DFT results

crystal	symmetry	case	functional	atomic volume [Å^3/atom]
Ca3 Ni8 Sn1	R3m	5 GPa	PET-OMat-S (machine-learned potential)	14
Cd3 Hg1 Te4	Pm$\bar{3}$m	-	r2SCAN	28